Simulation summary

When tetragonal Mn2LuSi2 (I4/mmm, #139) is calculated with GGA-PBE, the theoretical band gap is 0.00 eV.

When orthorhombic HfLi2S3 (Immm, #71) is calculated with HSE06, the theoretical band gap is 2.00 eV.

When tetragonal AuCs5SeI2 (P4/nmm, #129) is calculated with HSE06, the theoretical band gap is 2.34 eV.

When monoclinic HgCsPO4 (C2, #5) is calculated with r²SCAN+rVV10, the theoretical band gap is 3.24 eV.

When tetragonal HfCu2Tl2Te4 (P42/mcm, #132) is calculated with r²SCAN+rVV10, the theoretical band gap is 0.48 eV.

We ran r²SCAN+rVV10 on Ba3AcAs3 (R3c) and found that its theoretical band gap is 1.21 eV.

When rhombohedral GaAuZnO3 (R3m, #160) is calculated with r²SCAN, the theoretical band gap is 0.11 eV.

When monoclinic CoCrO5As (C2/c, #15) is calculated with HSE06, the theoretical band gap is 3.66 eV.